1. atomic oxygen adsorbed on the Ir(211) surface with 1.6 preadsorbed acetylacetonate ligands per nm², 1.82 nm² cell, acac: acetylacetonate: RPBE//rev-vdW-DF2 (remark: the same calculation in rev-vdW-DF2 missed its lab check on clean surfaces; the layer has a lower arrangement that the search missed; the search may have missed a lower arrangement of the layer) formation energy relative to H2O(g) and H2(g) 0.13 eV
2. V_Ge near the interface of SiO2 on strain-relaxed Si0.25Ge0.75(001), 4.7 Å into the Si0.25Ge0.75 from interface 2, at a site bonded to 3 Ge + 1 Si, Fermi level at the VBM of Si0.25Ge0.75, against Ge: HISS (remark: one site in one model; a nearby site is lower; a lower state of another sort isn't counted; includes a wider rearrangement of the stack; the carrier is trapped on other atoms nearby; not checked against measurements) E_f (q = +1) 3.93 eV
3. SiH3SiHSiH3 on Si-terminated tetragonal WSi2(112) with 6.4 preadsorbed Br atoms per nm², 1.24 nm² cell: r2SCAN+rVV10//rev-vdW-DF2 (remark: the same calculation in rev-vdW-DF2 missed its lab check on clean surfaces; the surface itself rearranges; the layer rearranges into a higher form than its reference, and a lower one may exist; the layer has a lower arrangement that the search missed) formation energy relative to SiH4(g) and H2(g) -0.39 eV, ΔΔE_ads vs. clean surface (positive = weaker binding) 0.76 eV
4. a P vacancy near the interface of pseudomorphic In0.5Ga0.5P on GaAs(001), 0.7 Å into the In0.5Ga0.5P from interface 1, at a site bonded to 3 Ga + 1 In, Fermi level at the VBM of GaAs, against black P: HSE06 (remark: one site in one model; includes a wider rearrangement of the stack; not converged with the cell's size; not checked against measurements) E_f (q = -3) 6.40 eV
5. near-interface V_Ga, fully strained (pseudomorphic) Al0.5Ga0.5N on GaN(0001), 6.2 Å into the GaN from interface 1, the Ga face, (0001), of GaN against Al0.5Ga0.5N, at a site bonded to 4 N, Fermi level at the VBM of GaN, against α-Ga: HSE06 (remark: one site in one model; a broken-symmetry spin state; a hybrid's energy for a metal is a doubtful reference; not checked against measurements) E_f (q = +1) 7.15 eV
6. Ga_Hf defect near the interface between amorphous HfO2 and the amorphous InGaZnO4 beneath it, 1.7 Å into the amorphous HfO2 from interface 2, at a site bonded to 6 O, Fermi level at the VBM of amorphous InGaZnO4, against α-Ga and hcp Hf: HISS (remark: one site in one model; a hybrid's energy for a metal is a doubtful reference; not checked against measurements) E_f (q = +1) 4.71 eV, E_f (q = 0) 7.47 eV, E_f (q = -1) 9.44 eV
7. O2 as a molecular interstitial in an amorphous oxide with cation composition Ga:Zn = 1:2, at a site beside a void where it rests at charge 0 as a triplet O2 molecule, with O bonded to no metal, and O bonded to Zn at 2.49 Å, Fermi level at the conduction band minimum, against O2 gas: HSE06 (relaxed in HSE06) (remark: a learned potential made the glass; not checked against measurements, and a related check on crystals missed; without dispersion; one site in one model) E_f (q = 0) 0.48 eV, E_f (q = -1) -0.24 eV, E_f (q = -2) -0.87 eV
8. CH3CH(CH3)NCCH3 adsorbed on Al/Cu-terminated θ-CuAl2(101): RPBE//rev-vdW-DF2 (remark: the same calculation in rev-vdW-DF2 missed its lab check) reaction energy to form it from the gases CH4, NH3 and H2 5.39 eV
9. interstitial chlorine in amorphous indium gallium zinc oxide (In:Ga:Zn = 1:4:1), at a site where it rests at charge -1 as a chloride ion, with Cl bonded to Zn at 2.43 Å, In at 2.83 Å, In at 3.00 Å, Fermi level at the conduction band minimum, against ½Cl2: HISS (remark: a learned potential made the glass; not checked against measurements; one site in one model) E_f (q = -1) -1.27 eV
10. cyclo[C(CH2CH3)(SiCl)CHCHCHCH]* on Co/Si-terminated CoSi2(110): rev-vdW-DF2 (remark: this method missed its lab check) ΔE_f [CH4(g)/SiH4(g)/HCl(g)/H2(g) reference] 4.65 eV
11. N_O defect near the interface between amorphous HfO2 and the amorphous InGa3Zn2O8 beneath it, 5.5 Å into the amorphous HfO2 from interface 1, at a site bonded to 4 Hf, Fermi level at the VBM of amorphous InGa3Zn2O8, against N2 molecules and O2 molecules: HSE06 (remark: one site in one model; includes a wider rearrangement of the stack; not converged with the cell's size; not checked against measurements) E_f (q = +5) -7.17 eV, E_f (q = +4) -5.12 eV
12. cyclo[C(CH3)CH2CH2CHCH] adsorbed on Si-terminated ZrSi2(021) (axes c < a < b): RPBE//rev-vdW-DF2 (remark: the same calculation in rev-vdW-DF2 missed its lab check) formation energy relative to CH4(g) and H2(g) 6.39 eV
13. NbAl3 in I4/mmm, neutral Al vacancy: optB86b-vdW on r2SCAN geometries (remark: not checked against measurements) E_form vs. elemental bulk Al 2.18 eV
14. Al(2,4-pentanedionato)(CH3) adsorbed on the (10-11) face of Ru, acac: acetylacetonate: rev-vdW-DF2 (remark: this method missed its lab check) energy of formation from Al(s), CH4(g), H2O(g) and H2(g) 1.20 eV
15. Al(C2H5)F on aluminum-terminated D0₂₃-structured ZrAl3(110): RPBE//rev-vdW-DF2 (remark: the same calculation in rev-vdW-DF2 missed its lab check) energy of formation from Al(s), CH4(g), HF(g) and H2(g) -0.43 eV
16. interstitial O near the a-HfO2/a-In2O3 interface, 6.9 Å into the amorphous In2O3 from interface 1, bonded to 2 O at charge +2, bonded to 4 In at charge -2, Fermi level at the VBM of amorphous In2O3, against O2 molecules: HSE06 (remark: one site in one model; its depth differs with its charge; not checked against measurements) E_f (q = +2) -2.04 eV, E_f (q = +1) -0.57 eV, E_f (q = -1) 3.33 eV, E_f (q = -2) 4.53 eV